| Crystal | System | Functional | Remark | Reactive adsorption energy from the gas (negative if exothermic) [eV] |
|---|---|---|---|---|
| Ta(NMe2)5 adsorbed on bare GaN(10-10) | coverage 0.55 per nm², reacted: split into TaC8H24N4 (on Ga and N) and C2H6N (on Ga), 1 Ta-N bond opened | r2SCAN+rVV10 | not checked against measurements; other products may be lower | -2.68 |
| SiMe3(NMe2) adsorbed on α-quartz SiO2(10-10) with 7.6 vicinal silanols per nm² | coverage 0.76 per nm², reacted: SiC5H16N (with H from the surface, unbound) | rev-vdW-DF2//r2SCAN+rVV10 | the same calculation in r2SCAN+rVV10 missed its lab check; other products may be lower | -0.97 |
| Zr(NEtMe)4 adsorbed on hydroxylated rutile SnO2(110), with 4.7 terminal OH and 4.7 bridging OH per nm² | coverage 0.58 per nm², reacted: ZrC12H33N4 (with H from the surface, on O) | HSE06-D3//r2SCAN+rVV10 | not checked against measurements; depends on the slab's thickness; other products may be lower | -2.31 |
| SiH2(NEt2)2 adsorbed on chlorinated rutile TiO2(110), with 2.6 terminal Cl and 2.6 bridging Cl per nm² | coverage 0.44 per nm², reacted: its Si on 1 O, rearranged, and in the adsorbate 1 Si-H bond opened and 1 N-H bond formed | RPBE-D3//r2SCAN+rVV10 | not checked against measurements; depends on the slab's thickness; other products may be lower | -2.77 |
| SiH$_{2}$Cl$_{2}$ on an unpassivated rutile GeO$_{2}$(110) surface | coverage 0.93 per nm², reacted: split into SiHCl2 (on O) and H (on O), 1 Si-H bond opened | rev-vdW-DF2//r2SCAN+rVV10 | not checked against measurements; electrons probably enter the slab's conduction band, so it's sensitive to the cell and method; depends on the slab's thickness; other products may be lower | -1.71 |
| O$_{2}$ adsorbed at the bare (100) facet of TiC | coverage 0.82 per nm², reacted: split into 2 × O (on C and Ti), 1 O-O bond opened | rev-vdW-DF2 | the same calculation in r2SCAN+rVV10 missed its lab check; other products may be lower | -5.10 |
| PH$_{3}$ on unpassivated, bare Ru(10$\bar{1}$0) | coverage 1.09 per nm², reacted: split into PH (on Ru) and 2 × H (on Ru), 2 P-H bonds opened | RPBE | the same calculation in r2SCAN+rVV10 missed its lab check; other products may be lower | -2.92 |
| ZrCp(NMe2)3 adsorbed on Si0.5Ge0.5(100), with OH on each dimer's Si and H on its Ge, on alternate sides of the row | coverage 0.82 per nm², reacted: ZrC11H24N3 (with H from the surface, on O) | HSE06-D3//r2SCAN+rVV10 | not checked against measurements; one random arrangement of the alloy; other products may be lower | -2.29 |